Calculated properties

MN15 gives As substituting for Te (next to 3 Ba, 2 Ca and 1 Sr) in Ba2SrCaTe4 (P2/m) (4.17% As) a theoretical HOMO-LUMO gap of 2.708 eV, a total spin moment m_s of the cell of 1 μB and a maximum local spin moment of 0.352 μB.
DFT (PBEsol) gives a Mg dopant on a Ca site (site 3 of 3) in Ca₅Ga₂N₄ (P2₁/c, monoclinic) (substituted fraction x = 1/20) a theoretical HOMO-LUMO gap of 0.000 eV.
r²SCAN0 predicts that As substituting for Si in MgCu2SiS4 (Pmn21) (1 in 4) has a theoretical HOMO-LUMO gap of 1.551 eV, a total spin moment m_s of the cell of 0.998 μB and a maximum local spin moment of 0.159 μB.
HSE06 hybrid DFT gives a Bi dopant on a Sn site in stannite-type Cu₂HgSnTe₄ (substituted fraction x = 1/4) (remark: doubtful: the moment doesn't fit the electron count, so bands are partly filled on this k-mesh) a theoretical HOMO-LUMO gap of 0.000 eV, a total spin moment m_s of the cell of 0.500 μB and a maximum local spin moment of 0.042 μB.
r²SCANh predicts that a Cd dopant on an In site in Tl₃In₂I₅ (C2/m, monoclinic) (substituted fraction x = 1/6) has a theoretical HOMO-LUMO gap of 0.976 eV, a total spin moment m_s of the cell of 1 μB and a maximum local spin moment of 0.497 μB.
HSE06 hybrid DFT gives a S dopant on a N site (next to 4 Al) in Ga₄Al₃N₃P₄ (Cm, monoclinic) (substituted fraction x = 1/9) a theoretical HOMO-LUMO gap of 0.000 eV.
DFT (PBEsol) predicts that a Ga dopant on a Zn site (site 2 of 4) in Hg₃Zn₄Te₇ (P1, triclinic) (substituted fraction x = 1/8) has a theoretical HOMO-LUMO gap of 0.000 eV.
DD-r²SCANH predicts that the neutral Ac vacancy in Ac₂SH₄ (R3̄m, rhombohedral) (cell size N_atoms = 49) has a theoretical HOMO-LUMO gap of 1.592 eV, a total spin moment m_s of the cell of 3 μB and a maximum local spin moment of 0.088 μB.
CAM-B3LYP gives a Mg dopant on a Pb site in Sc₃BPb (R3̄m, rhombohedral) (substituted fraction x = 1/7) (remark: doubtful: the moment doesn't fit the electron count, so bands are partly filled on this k-mesh) a theoretical HOMO-LUMO gap of 0.000 eV, a total spin moment m_s of the cell of 0.999 μB and a maximum local spin moment of 0.039 μB.
DD-r²SCANH gives Zn substituting for Li in LiBaSb (P63/mmc) (1 in 8) a theoretical HOMO-LUMO gap of 0.000 eV.
HISS predicts that Ca₄PrB₃O₁₀ (Cm, monoclinic) has a theoretical HOMO-LUMO gap of 6.182 eV and a maximum local spin moment of 1.889 μB.
HSE06 hybrid DFT gives a neutral Sb-on-In antisite defect (site 5 of 6) in In₆GaSb₇ (P1, triclinic) (cell size N_atoms = 28) a theoretical HOMO-LUMO gap of 0.000 eV.
HISS gives a Ga dopant on a Mg site in MgVO₃ (Cmcm, orthorhombic) (substituted fraction x = 1/6) a theoretical HOMO-LUMO gap of 2.841 eV, a total spin moment m_s of the cell of 7 μB and a maximum local spin moment of 1.535 μB.
DFT-LDA predicts that a Pt dopant on a Ge site in GeBi₂Te₄ (R3̄m, rhombohedral) (substituted fraction x = 1/4) has a theoretical HOMO-LUMO gap of 0.000 eV and a theoretical max. energy gap near E_F of 0.208 eV. In experiments on undoped GeBi2Te4 (R-3m), the band gap is 0.23 eV.
r²SCAN50 gives a neutral Ga-on-Ni antisite defect in AgNi₂GaF₈ (Cmmm, orthorhombic) (cell size N_atoms = 24) a theoretical HOMO-LUMO gap of 3.705 eV, a total spin moment m_s of the cell of 5 μB and a maximum local spin moment of 1.869 μB.
DFT (PBEsol) predicts that a neutral Ga-on-Sb antisite (site 2 of 7) in Ga6AlSb7 (P1) (28-atom cell) has a theoretical HOMO-LUMO gap of 0.000 eV.
r²SCAN+rVV10 gives a Re dopant on a Fe site in FeGa₃ (P4₂/mnm, tetragonal) (substituted fraction x = 1/8) (remark: doubtful) a theoretical HOMO-LUMO gap of 0.000 eV.
DD-RSH-CAM gives a La dopant on a vanadium site in scheelite LuVO₄ (with 25% lanthanum) a theoretical HOMO-LUMO gap of 3.928 eV, a total spin moment m_s of the cell of 2 μB and a maximum local spin moment of 0.824 μB.
r2SCAN meta-GGA gives a Mo dopant on a Sc site (13-fold site) in Sc₃ZnN (Imma, orthorhombic) (with 16.7% molybdenum) (remark: doubtful) a theoretical HOMO-LUMO gap of 0.000 eV.
HSE06 hybrid DFT gives a neutral P vacancy (site 1 of 4) in InAlPSb (Cm) (32-atom cell) a theoretical HOMO-LUMO gap of 0.000 eV.
HSE06 hybrid DFT predicts that an As dopant on a Se site (next to 1 Cd and 3 Mg) in Mg₂Cd₃SSe₄ (Imm2, orthorhombic) (substituted fraction x = 1/12) has a theoretical HOMO-LUMO gap of 1.008 eV, a total spin moment m_s of the cell of 1 μB and a maximum local spin moment of 0.333 μB.
DFT (PBEsol) gives a neutral B vacancy (site 5 of 6) in B3P2Sb (P3m1) (48-atom cell) a theoretical HOMO-LUMO gap of 0.000 eV.
r²SCAN+D3(BJ) predicts that a Bi dopant on a Se site (site 5 of 5) in Hf₄ZrS₅Se₅ (Cm, monoclinic) (substituted fraction x = 1/10) has a theoretical HOMO-LUMO gap of 0.000 eV.
HSE06 hybrid DFT gives S substituting for Te in Hg2SeTe (I-42d) (1 in 8) a theoretical HOMO-LUMO gap of 0.045 eV.
MS1 gives GaAl₅N₄P₂ (P3m1, trigonal) a theoretical HOMO-LUMO gap of 0.000 eV.
DFT (PBEsol) gives P substituting for Bi in MgBi2O6 (P42/mnm) (1 in 8) a theoretical HOMO-LUMO gap of 0.000 eV.
optB86b-vdW gives a Ba dopant on a Ti site in 1T-TiS₂ (with 25% barium) a theoretical HOMO-LUMO gap of 0.000 eV.
HSE06 hybrid DFT gives Co substituting for Cu in stannite Cu2CdSiTe4 (I-42m) (1 in 8) a theoretical HOMO-LUMO gap of 0.603 eV, a total spin moment m_s of the cell of 2 μB and a maximum local spin moment of 1.903 μB.
r²SCAN+SOC gives Sn₂Ge₂BSi₇ (P1, triclinic) (closely spaced impurity pair) a theoretical HOMO-LUMO gap of 0.000 eV.
r²SCAN+rVV10 predicts that Co substituting for Rh in La7Rh3 (P63mc) (1 in 12) has a theoretical HOMO-LUMO gap of 0.000 eV.
DD-PBE0 gives the neutral S vacancy in BaMgS₂O₈ (R3̄, rhombohedral) (cell size N_atoms = 48) a theoretical HOMO-LUMO gap of 5.258 eV, a total spin moment m_s of the cell of 6 μB and a maximum local spin moment of 1.487 μB.
DFT (PBEsol) gives a Br dopant on a S site in AlPSSe₃ (P1, triclinic) (substituted fraction x = 1/8) a theoretical HOMO-LUMO gap of 0.238 eV.